First-principles data

Task: estimate the DFT-PBEsol result for the (100) surface of In2GaAl2Sb5 (Imm2) (4.5 Å film).
Answer: theoretical band-gap energy 1.3 eV

Q: What does DFT-PBEsol give for ordered AlP<sub>0.5</sub>As<sub>0.5</sub> (Pmn2<sub>1</sub>)?
A: The bulk modulus K is 79 GPa.

Q: What does DFT-PBEsol give for a tin-for-silicon substitution (Sn<sub>Si</sub>) in ditantalum silicide (I4/mcm) (x_Sn = 25%)?
A: The DOS near E<sub>F</sub> (about ±0.4 eV) is 0.596 states/eV per atom.

Q: What does r2SCAN+rVV10 give for ordered ZnS<sub>0.75</sub>Se<sub>0.25</sub> (Cm) (remark: doubtful: it includes the strain energy of another functional's geometry)?
A: The enthalpy of formation is -1.0 eV atom⁻¹.